## 2H-C (thickness 20 µm, doping 4E15 cm⁻³)
PBE bands corrected to HSE06 with PBE electron-phonon scattering, in energy-diffusion and device equations results
VBD: 3650 V

## SiC: 4H-SiC with 2 N and 1 O added, and 1 C and 1 Si removed, in charge state −1, structure 19a631
PBEsol results
energy referenced to the starting point: -2.64 eV